Computed values

r²SCAN+rVV10 run on Hf2 S10 Ti2 Zr1 in #156, iron dopant on a titanium site (site 1 of 2), substituted fraction x = 1/6 finished: a = 3.567 Å, c lattice constant = 28.80 Å, ⟨d⟩ from the doped site to its 6 NNs = 2.438 Å, atomic volume change ΔΩ/Ω_0 = -0.531 %
r²SCAN run on Al1 In2 N1 P2 in #1 finished: a = 3.850 Å, cell parameter along the b axis = 6.723 Å, c lattice constant = 10.16 Å
r²SCAN+D3(BJ) run on Ge2 S1 Se7 Sn2 in #1, chlorine dopant on a selenium site (site 6 of 7), substituted fraction x = 1/14 finished: a = 3.685 Å, cell parameter along the b axis = 6.454 Å, c lattice constant = 12.96 Å, ⟨d⟩ from the doped site to its 3 NNs = 2.823 Å, atomic volume change ΔΩ/Ω_0 = 1.006 %
r²SCAN run on Al2 C2 Hf1 Ti3 in #156, magnesium dopant on a titanium site (site 3 of 3), substituted fraction x = 1/12 finished: a = 3.121 Å, c lattice constant = 13.93 Å, ⟨d⟩ from the doped site to its 3 NNs = 2.264 Å, atomic volume change ΔΩ/Ω_0 = 0.845 %
r²SCAN run on L12 Au₃Cu, rhodium dopant on a copper site, substituted fraction x = 1/8 finished: a = 4.016 Å, ⟨d⟩ from the doped site to its 12 NNs = 2.857 Å, atomic volume change ΔΩ/Ω_0 = 0.342 %
r²SCAN run on B4 Co3 Fe5 in #8 finished: a = 7.133 Å, cell parameter along the b axis = 4.187 Å, c lattice constant = 7.172 Å
r²SCAN run on Li1 Rh1 Sb1 Sc1 in #216, palladium dopant on a rhodium site, substituted fraction x = 1/8 finished: a = 6.426 Å, ⟨d⟩ from the doped site to its 8 NNs = 2.808 Å, atomic volume change ΔΩ/Ω_0 = 0.906 %
r²SCAN run on Hf2N in Pnnm finished: a = 5.183 Å, cell parameter along the b axis = 5.492 Å, c lattice constant = 3.229 Å